Computed values

Task: estimate the r2SCAN meta-GGA result for Cu2SiS3 (Cmc21).
Answer: highest phonon frequency 587 cm-1, highest longitudinal phonon frequency at gamma 583 cm-1, mean phonon frequency 243 cm-1, Debye temperature of the mean phonon frequency 466 K, widest phonon gap 45 cm-1 and zero point energy 45.2 meV/atom

Q: What does r2SCAN meta-GGA give for Lu15ScO24 (C2)?
A: The highest phonon frequency is 632 cm-1, the highest longitudinal phonon frequency at gamma is 630 cm-1, the mean phonon frequency is 316 cm-1, the Debye temperature of the mean phonon frequency is 607 K, the widest phonon gap is 47 cm-1 and the zero point energy is 58.8 meV/atom.

Measurements on NaAlSi2O6 (C2/c) find a Debye temperature of 719 K (jadeite, from elastic constants).
Task: estimate the r2SCAN meta-GGA result for jadeite (NaAlSi2O6) (C2/c).
Answer: highest phonon frequency 1185 cm-1, highest longitudinal phonon frequency at gamma 1185 cm-1, mean phonon frequency 505 cm-1, Debye temperature of the mean phonon frequency 969 K, widest phonon gap 73 cm-1 and zero point energy 93.9 meV/atom

Q: What does r2SCAN meta-GGA give for Ca$_2$RhNbO$_6$ (P2$_1$/c, monoclinic)?
A: The highest phonon frequency is 788 cm-1, the mean phonon frequency is 350 cm-1, the Debye temperature of the mean phonon frequency is 671 K, the widest phonon gap is 55 cm-1, the zero point energy is 65.1 meV/atom and the isochoric specific heat at 298 K is 0.521 J/(g K).

Task: estimate the r²SCAN+U result for o-holmium manganite.
Answer: highest phonon frequency 669 cm-1, highest longitudinal phonon frequency at gamma 669 cm-1, mean phonon frequency 338 cm-1, Debye temperature of the mean phonon frequency 648 K, widest phonon gap 0 cm-1 and zero point energy 62.8 meV/atom

Q: What does r²SCAN+rVV10 give for Ba$_2$AgAs (Fm$\bar{3}$m, cubic)?
A: The highest phonon frequency is 140 cm-1, the highest longitudinal phonon frequency at gamma is 140 cm-1, the mean phonon frequency is 77 cm-1, the Debye temperature of the mean phonon frequency is 148 K, the widest phonon gap is 0 cm-1 and the zero point energy is 14.4 meV/atom.

Q: What does r2SCAN meta-GGA give for Cu$_3$AsSe$_2$S$_2$ (Fmm2, orthorhombic) (remark: may be too low, without LO-TO splitting)?
A: The highest phonon frequency is 320 cm-1.

Q: What does r2SCAN meta-GGA give for CuRhGeS$_4$ (Imma, orthorhombic)?
A: The highest phonon frequency is 406 cm-1, the mean phonon frequency is 245 cm-1, the Debye temperature of the mean phonon frequency is 469 K, the widest phonon gap is 0 cm-1, the zero point energy is 45.5 meV/atom and the isochoric specific heat at 298 K is 0.418 J/(g K).

Task: estimate the r2SCAN meta-GGA result for InWO$_4$F (C2/m, monoclinic).
Answer: highest phonon frequency 1031 cm-1 and highest longitudinal phonon frequency at gamma 1029 cm-1

Task: estimate the r²SCAN+rVV10 result for SrCaAgBi (F-43m) (remark: may be too low, without LO-TO splitting).
Answer: highest phonon frequency 176 cm-1

Task: estimate the r2SCAN meta-GGA result for Ca$_2$MgWN$_4$ (Pmn2$_1$, orthorhombic).
Answer: highest phonon frequency 927 cm-1 and highest longitudinal phonon frequency at gamma 926 cm-1

Task: estimate the r²SCAN+rVV10 result for BaZn$_2$Sb$_2$ (Pnma, orthorhombic) (remark: may be too low, without LO-TO splitting).
Answer: highest phonon frequency 201 cm-1